Computed values

In the lab, unstrained Ca (Fm-3m) shows a resistivity of 3.6 μΩ cm (273 K). With DFT (r2SCAN), we obtain for fcc calcium (Fm-3m, #225) (ε_biax = -1.5% in the (001) plane) an intrinsic resistivity at 300 K of 6.1 micro-ohm cm.
Calculations on Hf2ZrC2N (P-3m1, #164) with DFT (PBEsol) yield an intrinsic resistivity at 300 K of 10.5 micro-ohm cm.